First-principles data

## monoclinic PbN3Cl [P21/m], +2.4% uniaxial strain along [001]
r2SCAN meta-GGA results
remark: without LO-TO splitting
highest optical phonon frequency at Γ: 2096 cm^-1